Computed values

formula & system & method & remark & Ni–N distance in the transition state, breaking bond [Å] & transition-state imaginary-mode wavenumber with immobile slab atoms, sign dropped [cm^-1] & net adsorbate charge at the transition state from Bader analysis [e] & ZPE correction to the forward barrier [eV] \\
\hline
reaction Ni(CH3CH(CH3)NC(CH2)NCH(CH3)CH3)(iPr-amd)* → Ni(iPr-amd)* + CH3CH(CH3)NC(CH2)NCH(CH3)CH3* on Ni/Si-terminated NiSi(111) & iPr-amd: N,N'-diisopropylacetamidinate & rev-vdW-DF2 & the barrier may be far too high, as the path may not begin at the reactant's lowest pose & 2.56 & 52 & -2.08 & -0.06 \\